With PBEsol+D3(BJ), we obtain for kesterite-type Cu2HgSnSe4 ((001) plane strained biaxially by +2%) a strain energy of 2.801 meV per atom and a ⟨σ_∥⟩ (tension positive) of 0.929 GPa.
With PET-OMat-S (machine-learned potential), we obtain for hexagonal La2O2S (P-3m1) (+2.4% biaxial strain in the (11-20) plane) a strain energy of 11.52 meV per atom and a ⟨σ_∥⟩ (tension positive) of 3.773 GPa.
With DFT-PBE, we obtain for tetragonal SrZrO3 (I4/mcm) (-1.6% uniaxial strain along [001]) a strain energy of 3.520 meV per atom and a uniaxial stress (tension positive) of -4.906 GPa.
With PET-MAD-S 1.6 (machine-learned potential), we obtain for the magnesium cadmium sulfide MgCd2S3 (#186) ((10-10) plane strained biaxially by -1%) a strain energy of 1.165 meV per atom and a ⟨σ_∥⟩ (tension positive) of -0.763 GPa.
With PET-OMat-S (machine-learned potential), we obtain for the barium tantalum tin oxide Ba2TaSnO6 (#123) ((100) plane strained biaxially by +1.2%) a strain energy of 3.072 meV per atom and a ⟨σ_∥⟩ (tension positive) of 2.670 GPa.
Calculations on an isolated sheet of MoSSe (+0.5% in-plane biaxial strain) with GFN1-xTB (tight binding) yield a strain energy of 0.466 meV per atom and an average in-plane stress σ_2D (+ tensile, − compressive) of 0.476 N/m.
Calculations on beta-Ge3N4 (P63/m) (+2% uniaxial strain along [0001]) with PET-MAD-S 1.6 (machine-learned potential) yield a strain energy of 5.141 meV per atom and a uniaxial stress (tension positive) of 6.865 GPa.
Calculations on the tantalum tin selenide TaSnSe4 (#10) (+4.5% axial strain in the [001] direction) with DFT-r2SCAN (remark: doubtful: it includes the strain energy of another functional's geometry) yield a strain energy of 16.14 meV per atom.
With GFN1-xTB (tight binding), we obtain for SiSn (#44) (+2.4% biaxial strain parallel to (001), zero out-of-plane strain) a strain energy of 13.47 meV per atom and a ⟨σ_∥⟩ (tension positive) of 3.132 GPa.
With PET-MAD-S 1.6 (machine-learned potential), we obtain for rosiaite (PbSb2O6) ((11-20) plane strained biaxially by +0.5%) a strain energy of 0.382 meV per atom and a ⟨σ_∥⟩ (tension positive) of 0.801 GPa.
With PET-OMat-S (machine-learned potential), we obtain for MgZn2O3 (Cm) (+1.6% biaxial strain in the (001) plane, other dimensions held) a strain energy of 5.575 meV per atom and a ⟨σ_∥⟩ (tension positive) of 4.366 GPa.
With CHGNet 0.3.0 (machine-learned potential), we obtain for LaNi3 (R-3m) (+0.5% biaxial strain in the (0001) plane) a strain energy of 0.352 meV per atom and a ⟨σ_∥⟩ (tension positive) of 0.703 GPa.
With SevenNet-0 (machine-learned potential), we obtain for the tantalum niobium oxide TaNbO5 (#25) ((100) plane strained biaxially by +2%) a strain energy of 8.560 meV per atom and a ⟨σ_∥⟩ (tension positive) of 4.513 GPa.
With MACE-MPA-0 (machine-learned potential), we obtain for the lanthanum aluminum tantalum oxide LaAlTa2O8 (#5) ((100) plane strained biaxially by -1%) a strain energy of 1.916 meV per atom and a ⟨σ_∥⟩ (tension positive) of -2.281 GPa.
Calculations on HgBe3S2Se2 (Pmm2) (+2% biaxial strain in the (010) plane) with DFT-PBEsol yield a strain energy of 6.741 meV per atom and a ⟨σ_∥⟩ (tension positive) of 3.089 GPa.
Calculations on In5GaAlN7 (R3m) (+1.2% biaxial strain in the (0001) plane) with GFN1-xTB (tight binding) yield a strain energy of 2.025 meV per atom and a ⟨σ_∥⟩ (tension positive) of 1.665 GPa.
With MACE-MPA-0 (machine-learned potential), we obtain for hexagonal CuSe ((0001) plane strained biaxially by +3%) a strain energy of 17.06 meV per atom and a ⟨σ_∥⟩ (tension positive) of 4.191 GPa.
With DFT-PBEsol, we obtain for zincblende ZnS (#216) ((001) plane strained biaxially by +2%) a strain energy of 4.061 meV per atom and a ⟨σ_∥⟩ (tension positive) of 1.753 GPa.
Calculations on cubic SrF2 ((110) plane strained biaxially by -1%) with PBE+D3(BJ)+SOC yield a strain energy of 1.308 meV per atom and a ⟨σ_∥⟩ (tension positive) of -1.332 GPa.
With rigid-ion Morse (force field), we obtain for CaNiSi2O6 clinopyroxene (+2% axial strain in the [001] direction) a strain energy of 2.461 meV per atom and a uniaxial stress (tension positive) of 3.550 GPa.
Calculations on CsRbFCl (#99) (+1.5% strain along [110], no Poisson relaxation) with vdW-DF-cx yield a strain energy of 0.983 meV per atom and a uniaxial stress (tension positive) of 0.590 GPa.
Calculations on La2Lu2N3F3 (Pm) (+2% biaxial strain in the (001) plane, other dimensions held) with MACE-MPA-0 (machine-learned potential) yield a strain energy of 6.666 meV per atom and a ⟨σ_∥⟩ (tension positive) of 3.103 GPa.
With CHGNet 0.3.0 (machine-learned potential), we obtain for intermetallic WRuIr2 (#25) (-1% axial strain in the [001] direction) a strain energy of 0.809 meV per atom and a uniaxial stress (tension positive) of -1.562 GPa.
With DFT-r2SCAN, we obtain for Ta3VO10 (Pm) (+1.5% biaxial strain in the (100) plane) a strain energy of 8.201 meV per atom and a ⟨σ_∥⟩ (tension positive) of 6.350 GPa.